GaAs5Se6Te3 (P3m1) (+3% biaxial strain in the (0001) plane) was studied in PBEsol+D3(BJ), where its calculated minimum direct band gap equals 0.365 eV.